LDA predicts that a nanosheet of rhombohedral GeSb<sub>2</sub>Se<sub>4</sub> (R3m) (1 layer) (remark: doubtful) has an ionisation energy of 5.7 eV.
LDA gives the (10-10) face of rhombohedral K<sub>4</sub>ZnSb<sub>2</sub> (R-3m) (8.6 Å film) a computed VBM–CBM gap of 0.4 eV.
LDA gives a neutral vacancy on the Cl sublattice (site 4 of 6) in triclinic molybdenum(VI) nitride trichloride (MoNCl<sub>3</sub>) (P-1) (40-atom cell, from the pure elements) (remark: doubtful: it includes the strain energy of another functional's geometry) an E<sub>f</sub> of 2.0 eV.
r²SCAN+rVV10 predicts that Ni substituting for Pd (4-fold site) in La2Pd3IrSn4 (C222) (1 in 9) has a density of states N(E) averaged over approximately E<sub>F</sub> ± 0.4 eV of 0.562 states/eV per atom.
LDA gives the (100) surface of HfSnGe2O8 (Cmmm) (9.7 Å film) (remark: doubtful: it includes the strain energy of another functional's geometry) a surface energy of 1.4 J/m^2.
r²SCAN gives monoclinic rubidium ozonide (RbO<sub>3</sub>) (P2<sub>1</sub>/c) (remark: doubtful: it includes the strain energy of another functional's geometry) an E<sub>form</sub> of -0.6 eV atom⁻¹.
r²SCAN gives a Re substitutional on Si in rutile-type silicon dioxide (1 in 16) (remark: doubtful) a substitution energy E<sub>sub</sub> of 6.5 eV.
HSE06 predicts that a P substitutional on Te in monoclinic K<sub>2</sub>PtTe<sub>2</sub> (C2/m) (1 in 14) (remark: doubtful: it includes the strain energy of another functional's geometry) has a substitution energy E<sub>sub</sub> of 1.5 eV.
HSE06 gives hexagonal Ta<sub>4</sub>Cr<sub>3</sub> (P6/mmm) a volume per atom of 15 Å^3/atom.
BLYP predicts that a S substitutional on O (next to 2 Al) in tetragonal tristrontium aluminate (Sr<sub>3</sub>Al<sub>2</sub>O<sub>6</sub>) (I4/mmm) (1 in 24) (remark: doubtful: it includes the strain energy of another functional's geometry) has a substitution energy E<sub>sub</sub> of 4.5 eV.
HSE06 predicts that a N substitutional on O (site 1 of 3) in orthorhombic ordered Sr<sub>0.5</sub>Ca<sub>0.5</sub>Al<sub>2</sub>O<sub>4</sub> (Imm2) (1 in 24) has a computed ε(lowest unoccupied) − ε(highest occupied) of 3.133 eV, a net spin magnetization integrated over the cell of 1 Bohr magnetons and a maximum local spin moment of 0.554 Bohr magnetons.
BLYP gives a Ti substitutional on Nb in orthorhombic NbSn<sub>5</sub> (Pmma) (1 in 4) (remark: doubtful: it includes the strain energy of another functional's geometry) a substitution energy E<sub>sub</sub> of -0.5 eV.
BEEF-vdW gives orthorhombic LaPtSi (Fdd2) a computed VBM–CBM gap of 0.0 eV. Experiment gives LaPtSi (tI12, I41md) a band gap of 0 eV (a metal, no gap).
LDA gives MnS6F2 (C2/m) (remark: not the ground state) a maximum local spin moment of 4.349 Bohr magnetons.
r²SCAN predicts that orthorhombic Zr<sub>20</sub>AlSn<sub>11</sub> (Amm2) has a density of states N(E) averaged over approximately E<sub>F</sub> ± 0.4 eV of 0.571 states/eV per atom.
HSE06 gives the (100) face of orthorhombic Ta<sub>2</sub>VRu<sub>5</sub> (Pbam) (10.7 Å film) a computed VBM–CBM gap of 0.0 eV.
r²SCAN predicts that a (11-20) film of ScMoC2 (about 8 Å thick (on the ordered crystal's own axes)) has a density of states N(E) averaged over approximately E<sub>F</sub> ± 0.2 eV of 0.547 states/eV per atom.
r²SCAN gives a neutral Ta antisite on the Mo site (site 5 of 5) in tetragonal TaWMo<sub>5</sub> (I4mm) (35-atom cell) a density of states N(E) averaged over approximately E<sub>F</sub> ± 0.4 eV of 0.448 states/eV per atom.
r²SCAN gives an In substitutional on Ge (next to 1 Ge, 3 Rh and 5 Y) in triclinic Y<sub>3</sub>RhGe<sub>3</sub> (P-1) (1 in 12) a substitution energy E<sub>sub</sub> of 1.0 eV.
HSE06 predicts that a neutral As vacancy (site 2 of 2) in La6As3TeSe2 (P-1) (36-atom cell) has a density of states N(E) averaged over approximately E<sub>F</sub> ± 0.4 eV of 0.369 states/eV per atom.
r²SCAN predicts that a Pb substitutional on Sn in cubic Fe<sub>3</sub>SnC (Pm-3m) (1 in 8) has a density of states N(E) averaged over approximately E<sub>F</sub> ± 0.4 eV of 0.674 states/eV per atom, a near-E<sub>F</sub> spin polarization of -45.88 %, a net spin magnetization integrated over the cell of 48 Bohr magnetons and a maximum local spin moment of 2.099 Bohr magnetons.
PBEsol gives hexagonal Mn<sub>4</sub>GaC<sub>2</sub>As (P-6m2) a bulk modulus B<sub>0</sub> of 198 GPa.
r²SCAN+D3(BJ) predicts that a neutral vacancy on the Zn sublattice in tetragonal Y<sub>3</sub>Zn<sub>2</sub>Ga (P4/mmm) (24-atom cell, from the pure elements) has an E<sub>f</sub> of 1.5 eV.
r²SCAN predicts that Ta3NbW5 (Imm2) has a volume per atom of 17 Å^3/atom.
PBEsol gives Pt substituting for Pd in SrMgPdSi2 (I-4m2) (1 in 5) a density of states N(E) averaged over approximately E<sub>F</sub> ± 0.4 eV of 0.347 states/eV per atom.
rev-vdW-DF2 gives the (110) face of orthorhombic LaPt<sub>3</sub>Al<sub>2</sub> (Cmcm) (12.7 Å film) an electron work function of 3.9 eV.
SG4 predicts that Zr4NbPd3 (P4/mmm) has a density of states N(E) averaged over approximately E<sub>F</sub> ± 0.2 eV of 1.150 states/eV per atom.
HSE06 predicts that monoclinic Hf<sub>2</sub>TiGeO<sub>8</sub> (P2/m) has a computed largest energy gap near the Fermi level of 3.878 eV and a computed ε(lowest unoccupied) − ε(highest occupied) of 3.878 eV.
PBEsol predicts that LiFePb2O6 (C2/c) (remark: not the ground state) has a volume per atom of 13 Å^3/atom.
mBEEF predicts that a Bi substitutional on Li in rhombohedral LiLa<sub>2</sub>FeO<sub>6</sub> (R-3) (1 in 4) (remark: not the ground state; doubtful: it includes the strain energy of another functional's geometry) has a substitution energy E<sub>sub</sub> of 2.7 eV.
HSE06 predicts that the (010) face of orthorhombic ordered Cd<sub>0.4</sub>Hg<sub>0.6</sub>S<sub>0.6</sub>Se<sub>0.4</sub> (Imm2) (8.5 Å film) has a surface energy of 0.2 J/m^2.
HISS+SOC gives the (101) face of tetragonal Sr<sub>2</sub>La<sub>4</sub>Sn<sub>3</sub>O<sub>2</sub> (I4/mmm) (4.8 Å film) (remark: doubtful: the gap is so narrow that the bands may be crossed or inverted) a computed VBM–CBM gap of 0.1 eV.